- TlGe3SbTe5 (space group R3m, no. 160): GLLB-SC calculated Eg,dir − Eg (GLLB-SC) 0.13 eV
- YSb3Te6 (space group P21/m, no. 11): GLLB-SC calculated Eg,dir − Eg (GLLB-SC) 0.10 eV